HSE run on LiAg(OH)2 (C2/m) finished: formation energy = -1.02 eV/atom
r2SCAN+rVV10 run on KAg₃Te₂ (P321) finished: formation energy = -0.36 eV/atom
HSE run on Cs2PbI2Cl2 (I4/mmm) finished: formation energy = -1.55 eV/atom
r²SCAN run on ScMnGa (Imma) finished: formation energy = -0.46 eV/atom
r2SCAN+rVV10 run on GdI2Cl (C2/m) finished: formation energy = -1.92 eV/atom
GGA-PBE run on Li₄Rh₂PbGe (I4̄2d) finished: formation energy = -0.41 eV/atom
r2SCAN+rVV10 run on Pd3BrCl5 (P1) finished: formation energy = -0.63 eV/atom
r²SCAN run on thallium hexafluoroarsenate (R3̄) finished: formation energy = -2.34 eV/atom
GGA-PBE run on Ni₅Al₃Si₂ (I4/m) finished: formation energy = -0.56 eV/atom
r²SCAN run on CoPS (P213) finished: formation energy = -0.59 eV/atom
r²SCAN run on Ac2Fe2O3Se2 (I4/mmm) finished: formation energy = -2.26 eV/atom
r²SCAN run on K3Mg4Se4Br3 (Pmc21) finished: formation energy = -1.66 eV/atom
r2SCAN+rVV10 run on ordered K₀.₅Na₀.₅Se₀.₅S₀.₅ (P6₃mc) finished: formation energy = -1.04 eV/atom
r2SCAN+U run on BaFeO₃ (P3̄m1) finished: formation energy = -2.19 eV/atom
HSE run on Pb₂TiSnO₆ (R3m) finished: formation energy = -1.85 eV/atom
GGA-PBE run on LiCu₃ZrSe₄ (P4̄3m) finished: formation energy = -0.73 eV/atom
r²SCAN run on CaYON (P4/mmm) finished: formation energy = -2.54 eV/atom
r²SCAN run on Mn9Be4Ga3 (P4/mmm) finished: formation energy = -0.12 eV/atom
HSE run on LuMg₂TaO₆ (R3) finished: formation energy = -3.08 eV/atom
GGA-PBE run on Pb2SbF7 (C2/c) finished: formation energy = -2.35 eV/atom
r²SCAN run on Ti₂Ga (P6₃/mmc) finished: formation energy = -0.33 eV/atom
r²SCAN run on alpha-Sr₂CrO₄ (I4/mmm) finished: formation energy = -2.81 eV/atom
r2SCAN+U run on Tl₃Fe₂Mo₂O₁₃ (Cm) finished: formation energy = -1.36 eV/atom
r²SCAN run on BaZnBr₄ (P4̄2₁c) finished: formation energy = -1.79 eV/atom
GGA-PBE run on KVS₂ (I4̄2d) finished: formation energy = -1.00 eV/atom
GGA-PBE run on CsHgCl₃ (P2₁3) finished: formation energy = -1.20 eV/atom
HSE06+D3 run on PbLa₂Se₄ (I4̄2d) finished: formation energy = -1.87 eV/atom
HSE run on Li₄Ca₂CuN₃ (Cmmm) finished: formation energy = -0.51 eV/atom
GGA-PBE run on TaRuSb (F4̄3m) finished: formation energy = -0.35 eV/atom
GGA-PBE run on CsScCl₃ (P6₃/mmc) finished: formation energy = -2.03 eV/atom
r2SCAN+D3 run on CaZrS3 (R3c) finished: formation energy = -2.02 eV/atom
r²SCAN run on Rb2RuNbO6 (R-3) finished: formation energy = -2.03 eV/atom